According to PBEsol, the band of the As-H stretch of AsH2 bonded to Si (the lower in wavenumber of 2 such; one mode per cell) at the reacting site after the step AsH3(g) → AsH2* + H* (at neighbouring atoms of two dimers in one row (bare Si and bare Ge)) on clean Si(001)-2×1 (2.4 nm² cell) (remark: the product may have lower forms) has a mean length of the stretching bonds of 1.541 Å.
At the rev-vdW-DF2 level, the band of the O-H stretch of OH bonded to Si (2 modes per cell) at the reacting site before the step O-H* + Si(nPr)Cl3 → O-Si(nPr)Cl2* + HCl on amorphous SiO$_{2}$ slab bearing 4.1 OH per square nanometer of surface (cell area 1.5 nm²) (remark: one small patch, and a learned potential made the glass) shows a mean length of the stretching bonds of 0.970 Å.